r²SCAN gives hcp Ru(0001) with one adsorbed Al atom per cell (101 Å² surface cell) (remark: not checked against measurements) a k∥-conserving fraction of electron reflection of 0.73 and an interband reflection probability of electrons of 0.26.

r²SCAN predicts that Al-terminated CsCl-type NiAl(100) roughened by 0.5 monolayer of its own atoms on random lattice sites (arithmetic mean, n = 2 samples, simulation cell 131 Å² in area) (remark: not checked against measurements) has a k∥-conserving fraction of electron reflection of 0.15 and an interband reflection probability of electrons of 0.19.

r²SCAN predicts that the fcc Cu(100) surface with an added Cu layer whose lattice sites are randomly filled to a coverage of 0.5 ML (arithmetic mean, n = 2 samples, simulation cell 102 Å² in area) (remark: not checked against measurements) has a k∥-conserving fraction of electron reflection of 0.38 and an interband reflection probability of electrons of 0.00.

r²SCAN gives single S adsorbate per surface cell on the (110) surface of CsCl-type IrAl (surface unit cell of area 101 Å²) (remark: not checked against measurements; a wider cell would probably scatter more) a k∥-conserving fraction of electron reflection of 0.91 and an interband reflection probability of electrons of 0.06.

r²SCAN gives bcc-Mo(211) + 1 Ta adatom/cell (surface unit cell of area 146 Å²) (remark: not checked against measurements) a k∥-conserving fraction of electron reflection of 0.62 and an interband reflection probability of electrons of 0.33.

r²SCAN gives the fcc Ir(100) surface with an added Ir layer whose lattice sites are randomly filled to a coverage of 0.25 ML (arithmetic mean, n = 2 samples, simulation cell 118 Å² in area) (remark: not checked against measurements) a k∥-conserving fraction of electron reflection of 0.41 and an interband reflection probability of electrons of 0.41.